DFT results

[r²SCAN+D3] rhombohedral Sn₂LiAs₂ (R3̄m, No. 166): longitudinal sound speed = 3.46 km/s, shear-wave speed = 1.83 km/s, characteristic Debye temperature Θ = 205 K